First-principles data

crystal & method & remark & result \\
\hline
cubic RbCaF3(100) with an antifluorite Ir2P(100) overlayer & r2SCAN+rVV10 & - & smallest cross-interface atomic separation 2.38 angstrom; interface dipole (ID) 2.98 eV \\
trigonal CaI2(0001) with a cubic MgAu(111) overlayer & r2SCAN+rVV10 & - & smallest cross-interface atomic separation 3.42 angstrom; interface dipole (ID) 0.555 eV \\
Fm-3m Ag(111) on P3121 AlPO4(0001) & r2SCAN+rVV10 with HSE06 band edges & this method failed a lab check: a barrier's change between two metals on one substrate & barrier height ΦBn 3.53 eV; barrier height ΦBp 4.31 eV \\
cubic Ge(100) with a c-BN(100) overlayer & r2SCAN+rVV10 & - & separation work 1.68 J/m²; smallest cross-interface atomic separation 1.90 angstrom; interface dipole (ID) 1.97 eV \\
Ga0.4375In0.5625As/In0.75Al0.25As0.5P0.5 heterojunction, strained to InP (001) & HSE06+SOC & - & Ec(In0.75Al0.25As0.5P0.5) - Ec(In0.5625Ga0.4375As) 0.427 eV; Ev(In0.5625Ga0.4375As) - Ev(In0.75Al0.25As0.5P0.5) 0.350 eV; calculated bandgap of Ga0.4375In0.5625As 0.601 eV; calculated bandgap of In0.75Al0.25As0.5P0.5 1.38 eV \\
hexagonal K3P(10-10) with a cubic CoAl(110) overlayer & r2SCAN+rVV10 & - & smallest cross-interface atomic separation 2.95 angstrom; interface dipole (ID) 2.95 eV \\
fcc Au(100) on top of tetragonal BaWO4(001) & r2SCAN+rVV10 with HSE06 band edges & this method failed a lab check: a barrier's change between two metals on one substrate & barrier height ΦBn 2.54 eV; barrier height ΦBp 3.67 eV \\
cubic SrS(100)/cubic Sc2O3(100) heterojunction & r2SCAN+rVV10 with HSE06 band edges & - & Ev(SrS) - Ev(Sc2O3) 1.77 eV; Ec(SrS) - Ec(Sc2O3) -0.494 eV \\